We ran TASK on oxygen-vacancy–sulfur complex near the amorphous SiO2/amorphous InGaZnO4 interface (model no. 2) (depth in a-SiO2 = 0.4 Å, relative to interface 1) (remark: one site in one model; includes a wider rearrangement of the stack; the same calculation in HSE06 missed its lab check) and found that its transition level above valence band of amorphous InGaZnO4 (+3/0) is 0.17 eV and its transition level above valence band of amorphous InGaZnO4 (+2/0) is 0.00 eV.